HSEsol gives In2 Se1 Te1 (R3m, No. 160) a calculated smallest direct gap of 0.672 eV. HSE06 predicts that F1 Lu1 O3 Se1 (P21/m, No. 11) has a calculated smallest direct gap of 5.645 eV. r2SCAN+rVV10 gives La2 O6 Sn1 Ti1 (P21/c, No. 14) a calculated smallest direct gap of 1.318 eV. HSE06 predicts that O5 Sr2 Zn3 (Immm, No. 71) has a calculated smallest direct gap of 2.636 eV and a hole conductivity effective mass (directional harmonic mean) of 1.234 mₑ.